DFT results

Ag adatom on V(110)
functional: PBEsol
minimum adatom–V distance in the ground-state adsorption geometry: 2.61 Å
vertical adatom height in the most favourable adsorption site, referenced to the clean surface's outermost atom: 2.11 Å
Bader charge q in the most favorable site: -0.42 e
absolute value of the Hirshfeld-projected spin moment on the adatom, most stable site: 0.00 Bohr magnetons